First-principles data

We ran r2SCAN+rVV10 on a-(Ta₂O₅)₀.₄₂₉(ZrO₂)₀.₅₇₁ (remark: a learned potential made the glass) and found that its ρ is 6.821 g/cm³, its Young's modulus (Y) is 110.434 GPa, its mean cation coordination number is 6.006, its average bond distance is 2.039 angstrom and its formation energy per atom is -3.261 eV/atom.
When a-(ZrO₂)₀.₆₄₉(HfO₂)₀.₂₇(Al₂O₃)₀.₀₈₁ is calculated with r2SCAN+rVV10 (remark: a learned potential made the glass), the ρ is 6.265 g/cm³, the Young's modulus (Y) is 148.749 GPa, the mean cation coordination number is 6.222, the average bond distance is 2.090 angstrom and the formation energy per atom is -3.622 eV/atom.
We ran r2SCAN+rVV10 on a-(ZrO₂)₀.₇₈₈(Ta₂O₅)₀.₁₇₆(La₂O₃)₀.₀₃₆ (remark: a learned potential made the glass) and found that its ρ is 6.304 g/cm³, its Young's modulus (Y) is 117.394 GPa, its mean cation coordination number is 6.376, its average bond distance is 2.117 angstrom and its formation energy per atom is -3.469 eV/atom.
We ran a learned potential on amorphous Si39La34Mg27 oxide and found that its ρ is 4.211 g/cm³, its number density is 72.385 atoms/nm³ and its mean cation coordination number is 5.384.